With PET-OMat-S (machine-learned potential), we obtain for SnGe3Si8 (space group P1) a Hill-averaged shear modulus G_H of 50.37 GPa, a Hill-averaged Young's modulus of 123.1 GPa, a largest normal-mode wavenumber at the simulation cell's Brillouin-zone center of 494.2 1/cm, a ΔE_mix vs. C2/m GeSi2 and C2/m SnSi2 of 7.735 meV atom⁻¹, a Poisson's ratio (Voigt–Reuss–Hill average) of 0.222 and an empirical-model Hv of 7.606 GPa.

With SevenNet-0 (machine-learned potential), we obtain for AlBAsSb (space group R3m) (remark: doubtful: it relaxed to a cell whose proportions differ from the given one's by over 8%) a Hill-averaged shear modulus G_H of 17.44 GPa, a Hill-averaged Young's modulus of 48.34 GPa, a C11 of 89.17 GPa, a C12 of 45.08 GPa, a C13 of 79.74 GPa and a C33 of 122.4 GPa.

Calculations on Pd2SiGe (space group P21) with PET-OMAD-S (machine-learned potential) (remark: doubtful: it relaxed to a cell whose proportions differ from the given one's by over 8%) yield a Hill-averaged shear modulus G_H of 30.29 GPa, a Hill-averaged Young's modulus of 84.96 GPa, a largest normal-mode wavenumber at the simulation cell's Brillouin-zone center of 329.2 1/cm, a ΔE_mix vs. P213 PdSi and P213 PdGe of -3.248 meV atom⁻¹, a Poisson's ratio (Voigt–Reuss–Hill average) of 0.402 and an isotropic aggregate V_P of 4.586 km/s.

Calculations on Sc4AlInN6 (space group Pm) with PBEsol yield a Hill-averaged shear modulus G_H of 138.6 GPa, a Hill-averaged Young's modulus of 341.1 GPa, a largest normal-mode wavenumber at the simulation cell's Brillouin-zone center of 671.1 1/cm and a ΔE_mix vs. P21/m Sc2InN3 and P21/m Sc2AlN3 of 26.03 meV atom⁻¹.

With PBE, we obtain for TiSiC2 (space group P63mc) a Hill-averaged shear modulus G_H of 75.54 GPa, a Hill-averaged Young's modulus of 198.8 GPa, a C11 of 332.8 GPa, a C12 of 110.3 GPa and a C13 of 94.49 GPa.

With SevenNet-l3i5 (machine-learned potential), we obtain for InAl3AsPSb2 (space group Cm) a Hill-averaged shear modulus G_H of 24.42 GPa, a Hill-averaged Young's modulus of 64.12 GPa and a largest normal-mode wavenumber at the simulation cell's Brillouin-zone center of 358.0 1/cm.

With EAM (force field), we obtain for FeCu5PtNi (space group Amm2) a Hill-averaged shear modulus G_H of 51.96 GPa, a Hill-averaged Young's modulus of 138.4 GPa, a largest normal-mode wavenumber at the simulation cell's Brillouin-zone center of 279.6 1/cm, a ΔE_mix vs. P-6m2 Fe6PtNi and P-6m2 Cu6PtNi of 4.223 meV atom⁻¹, a Poisson's ratio (Voigt–Reuss–Hill average) of 0.332 and an isotropic aggregate V_P of 4.307 km/s.

Calculations on CdHg3Te4 (space group P-43m) with Stillinger-Weber (force field) yield a Hill-averaged shear modulus G_H of 15.72 GPa, a Hill-averaged Young's modulus of 41.96 GPa, a ΔE_mix vs. F-43m HgTe and F-43m CdTe of 0.013 meV atom⁻¹, a Poisson's ratio (Voigt–Reuss–Hill average) of 0.335, an isotropic aggregate V_P of 2.901 km/s and a transverse acoustic velocity v_T in polycrystalline form of 1.445 km/s.